Computed values

crystal  system  functional  remark  quadrupole interaction constant C_Q of the ⁷¹Ga nucleus [MHz]
amorphous InGaZnO4 with a low mass density of 5.53 g cm⁻³  Ga atom (bonded to 4 O; 3.93 Å from the defect) at an O vacancy (charge +2; the missing O was bonded to 1 In, 1 Ga and 1 Zn; nearest metals Zn at 2.4 Å, In at 2.5 Å, Ga at 2.7 Å, Zn at 3.0 Å and In at 3.2 Å)  HSE06 on r²SCAN geometries  such values missed their lab check; a learned potential made the glass  18.7